Simulation summary

HgZn4Se2Te3 [R3m], uniaxial [11-20] strain of +2.4%, laterally clamped by r2SCAN meta-GGA (remark: without LO-TO splitting) → maximum zone-center phonon frequency (no LO-TO splitting) 214 cm-1
C5N4 [R3c] by PBEsol+D3(BJ) → lowest ω_opt(Γ) (< 0 if imaginary) 62.30 cm-1
Bi2O2S [Pnnm], uniaxial strain ∥ [001]: -0.5% by HSE06 hybrid DFT → lowest ω_opt(Γ) (< 0 if imaginary) 18.32 cm-1
Mo2STe3 [P-3m1] by BEEF-vdW → lowest ω_opt(Γ) (< 0 if imaginary) 10.04 cm-1